crystal, symmetry, system, functional, remark, result
MgF2 bulk phase, P42/mnm, etch reaction MgF2(s) + 2 Hdmae(g) → Mg(dmae)2(g) + 2 HF(g) (dmae = 2-dimethylaminoethoxide), ωB97M-V//r2SCAN+rVV10, only r2SCAN+rVV10 has a lab check's verdict, overall reaction energy per atom removed 4.06 eV
ordered inverse spinel zinc orthostannate, "P4_122, #91", "point defect Ce(Sn), atoms exchanged with reservoirs of the pure elements", r2SCAN with HSE06 band edges, not checked against measurements, formation energy with Fermi level in mid gap -3.85 eV; most stable charge with Fermi level in mid gap 0.00 e
unmodified MgO (100) surface, -, "ordered monolayer of the thiol C6H6S (R-SH → RS* + H*, R = phenyl, H* on a surface anion)", BEEF-vdW on rev-vdW-DF2 geometries, "this kind of calculation missed its lab check; at one density or more, protons moved, so the layer isn't quite the equation's product", "packing density with the lowest energy per molecule (out of 3.25, 3.79 and 4.55) 3.79 molecules/nm²"
(10-10) surface of AlN with one NH2 group bonded to each outermost aluminum and one hydrogen atom to each outermost nitrogen, -, "band of the antisymmetric N-C stretch of CH3 bonded to N (the higher in wavenumber of 2 such; 2 modes per cell) at the reacting site after the step N-H* + Hf(NMe2)4 → N-Hf(NMe2)3* + HNMe2, 0.9 nm² per periodic cell", rev-vdW-DF2, the product may have lower forms, mean length of the stretching bonds 1.451 Å
Cd-S bond breaking by OH⁻(aq) in CdS modeled as a Cd(OH)(H2O)2-SH cluster, -, "extra explicit H2O: 3, etchant: 1 mol/L, reaction type: hydrolysis", r2SCAN-D4/SMD//B3LYP-D4, "this method missed its lab check; the metal has fewer neighbors than in many solids, so may react far more easily than its film; the metal may hold too few waters; ωB97M-V's barriers on metals are below measured ones", "Gibbs energy barrier at 25 °C (largest rise from the reactants or any minimum reached first) 61.6 kJ/mol; log10 of the Eyring rate per bond in s⁻¹ (25 °C, 1 mol/L of etchant) 2.0"
4H-SiC, P63mc, "Al on Si's site next to Al on Si's site, 4H polytype, charge 0, spin 1, on the quasi-cubic site of Si and the quasi-cubic site of Si, about Cs symmetry, nucleus: Si with 4 C at 1.83 to 1.90 Å, 1.83 Å from the atom with the most spin", HSE06, the ground state is unsure; probably depends on the cell's size; the isotropic part lacks core polarization, isotropic ²⁹Si hyperfine coupling a 14.8 MHz; axial ²⁹Si hyperfine coupling b (A∥ = a + 2b) -0.15 MHz
a single Fe adatom at a B step (with a triangular microfacet) of Ag(111), -, -, transition-state theory on PBEsol with r2SCAN+rVV10's prefactor, "the same calculation in r2SCAN+rVV10 missed its lab check on barriers; the prefactor is assumed, and may be tenfold off; only a scale, as the barrier is under 3 kT", rate per path of descending the step by exchange (100 °C) 1.6e+11 s⁻¹; rate per path of descending the step by exchange (250 °C) 3.4e+11 s⁻¹; rate per path of descending the step by exchange (400 °C) 5.1e+11 s⁻¹
"hydroxylated monoclinic ZrO2(-111), with 4.5 bridging OH per nm²", -, "reaction O-Zr(C5H5)(NMe2)2* → O-ZrH(C5H5)(NMe2)* + MeN=CH2 (β-hydride elimination; following O-H* + ZrCp(NMe2)3 → O-Zr(C5H5)(NMe2)2* + HNMe2; the grafted Zr is bonded to two O of the surface), 1.33 nm² cell", transition-state theory on HSE06-D3(BJ)//r2SCAN+rVV10, not checked against measurements; a lower path may exist; the saddle may be that of another motion, log10 of the rate constant of crossing the barrier in s⁻¹ (100 °C) -16.3; log10 of the rate constant of crossing the barrier in s⁻¹ (200 °C) -9.9; log10 of the rate constant of crossing the barrier in s⁻¹ (300 °C) -5.8; log10 of the rate constant of crossing the barrier in s⁻¹ (400 °C) -2.9
an N vacancy near the interface of Al2O3 on GaN(0001), -, "0.9 Å into the GaN from interface 2, the N face, (000-1), of GaN against Al2O3", r²SCAN, one site in one model; one charge is only metastable; the same calculation in HSE06 missed its lab check, transition level above valence band of GaN (+1/0) 2.75 eV; transition level above valence band of GaN (0/-1) 3.21 eV
the gas-phase dissociation WOCl4(thf)⁺ → WCl4(thf)⁺ + O, -, thf: tetrahydrofuran, ωB97M-V//ωB97X-D3(BJ), not checked against measurements, dissociation energy at 0 K 3.50 eV
ferroelectric orthorhombic hafnium oxide, -, "Ta(Hf)–Y(Hf) complex, charge +1, spin 1/2, about C1 symmetry, nucleus: Hf with 7 O at 2.08 to 2.25 Å, 2.11 Å from the atom with the most spin", r2SCAN on HSE06 geometries, the electron may be partly the host's own; the isotropic part lacks core polarization, isotropic ¹⁷⁷Hf hyperfine coupling a -18.2 MHz; axial ¹⁷⁷Hf hyperfine coupling b (A∥ = a + 2b) -0.56 MHz
IGZO (InGaZnO4), "P2/m, #10", "Li(Zn)–Mg(Zn) complex, Ga and Zn ordered in rows, charge +1, spin 1, about Cs symmetry, nucleus: In with 6 O at 2.15 to 2.26 Å, 3.1 Å from the atom with the most spin, mean of 2 alike", r2SCAN on HSE06 geometries, -, quadrupole coupling eQVzz/h of ¹¹⁵In 194 MHz; net spin on the atom (in its Voronoi cell) -0.003 electrons
clean Ge(100)-p(2×2) surface with asymmetric dimers, -, "N atom (in C2H6N; bonded to 2 C, and to Ge of the surface) of the adsorbed product of the step SiH(NMe2)3 → SiH(NMe2)2* + NMe2*, at a coverage of 0.78/nm²", r2SCAN ΔSCF on r2SCAN+rVV10 geometries, "its lab check passed, but had no case like this; the product may have lower forms", "core-level N 1s binding energy (from the vacuum level of the adsorbate-free surface, calibrated to one measured line) 402.47 eV"
the gas-phase ligand exchange MoO2I2 + SiCl4 → MoO2ClI + SiCl3I, -, -, r2SCAN-D4//ωB97X-D3(BJ), not checked against measurements, "activation enthalpy at 298 K (from separated reactants, singlet path) 132.7 kJ/mol"
zirconium silicate (ZrSiO4), "I4_1/amd, #141", "F(O)–Y(Zr) complex, charge +1, spin 1/2, about C1 symmetry, nucleus: O with 1 Si at 1.66 Å and 2 Zr at 2.23 to 2.28 Å, 2.44 Å from the atom with the most spin", HSE06, -, isotropic ¹⁷O hyperfine coupling a -41.4 MHz; axial ¹⁷O hyperfine coupling b (A∥ = a + 2b) -51.0 MHz; net spin on the atom (in its Voronoi cell) 0.309 electrons; net s spin on the atom (in its PAW sphere) 0.007 electrons; net p spin on the atom (in its PAW sphere) 0.267 electrons
reaction Al(C2H5)(EtCp)* → Al(EtCp)* + C2H5* on Al-terminated NiAl(100), -, -, harmonic transition-state theory on r2SCAN+rVV10//rev-vdW-DF2, "the same calculation in rev-vdW-DF2 missed its lab check on barriers; an adsorbate's ring lies on the surface, and has nearly left its metal; the saddle is mainly another motion than the bond's breaking", "log10 of the forward rate constant in s⁻¹ (200 °C) 8.0; log10 of the forward rate constant in s⁻¹ (300 °C) 8.7; log10 of the forward rate constant in s⁻¹ (400 °C) 9.2; log10 of the backward rate constant in s⁻¹ (300 °C, per site at unit coverages) 5.1"